DFT results

## Mn₅Al₈(231) (I4/m), slab: large
learned potential, on a structure that it relaxed and DFT didn't results
ΔE_F* (MLFF energy and relaxation, not DFT-relaxed): -1.26 eV

## Fe2Au (I4/mmm), (001) surface, slab: large
learned potential, on a structure that it relaxed and DFT didn't results
ΔE_F* (MLFF energy and relaxation, not DFT-relaxed): 0.79 eV

## Bi₂Ni₂Co₆Sn₁₁Te₁₁(001) (P-1), slab: large
learned potential, on a structure that it relaxed and DFT didn't results
ΔE_F* (MLFF energy and relaxation, not DFT-relaxed): -0.47 eV